Calculations on intermetallic TiW in C2/m, #12 with r2SCAN yield a ρ_calc of 11.74 g/cm³, a decomposition energy ΔEd (compound minus competing phases) of 90 meV atom⁻¹, a cohesive energy Ec of 6.29 eV per atom and a Fermi-level density of states of 0.99 per eV per atom.
Calculations on a (211)-oriented surface of Co5Ge2B in I4/mcm, #140 with r2SCAN yield a surface energy γ of 1.6 J/m2.
With r2SCAN, we obtain for BaMg(TeO3)2 in Pa-3, #205 a formation energy per atom of -1.9 eV per atom.
With r2SCAN+U, we obtain for niobium vanadium oxide (NbV3O6) in R3, #146 a site magnetic moment (max.) of 1.99 Bohr magnetons, a μ_0M_s of 0.22 T and an energy of the lowest non-ferromagnetic order relative to the ferromagnetic state of -120 meV per magnetic atom.
Calculations on intermetallic Mg4RhCu in P4/mcc, #124 (spin-orbit: if heavy) with r2SCAN yield a phonon-limited resistivity at 300 K along the most conductive direction (r2SCAN, with any spin-orbit correction) of 12.54 μΩ cm, a ρ_max/ρ_min over directions (r2SCAN, SOC-corrected where applicable) of 1.38, a phonon-limited resistivity at 77 K from the Ziman formula (r2SCAN, including any spin-orbit correction) of 2.23 μΩ cm, a d ln ρe-ph/dT at T = 300 K (r2SCAN, SOC-corrected where applicable) of 0.363 % per K, an electron momentum relaxation time at 300 K (Drude model) of 20.1 fs and an intraband plasma energy at the r2SCAN level of 4.20 eV.
Calculations on Zn2InPSe2 in P3m1, #156 with r2SCAN+rVV10 yield a Debye average elastic wave velocity (vm) of 2.69 km/s, a max. P-wave velocity VP over all directions of 4.90 km/s, a minimum acoustic velocity v_min over all propagation directions of 1.92 km/s, a longitudinal acoustic impedance of the polycrystalline aggregate of 23.4 MRayl and a minimum lattice thermal conductivity at 300 K (Cahill model) of 0.60 W/(m K).
With r2SCAN, we obtain for a (100)-oriented surface of hollandite-type KV4O8 a surface energy γ of 0.6 J/m2.
With r2SCAN, we obtain for intermetallic TaVTc2 in Fm-3m, #225 a principal plasma energy ratio ħω_p,mid/ħω_p,max of 1, a flat-surface solar absorptance of 37 %, a daylight transmittance at a film thickness of 10 nm of 14 %, a quasi-static Q_LSPR (−ε1/ε2) at 633 nm of 0.00, an optical reflectivity at a wavelength of 633 nm of 59 % and a polarization-dependent reflectance difference (633 nm) of 0 points.